DFT-PBEsol predicts that tetragonal ZnAl2Te4 [#82] has a bulk modulus K of 34 GPa. DFT-PBEsol predicts that monoclinic FeCo3Cu2 [#10] has a bulk modulus K of 202 GPa.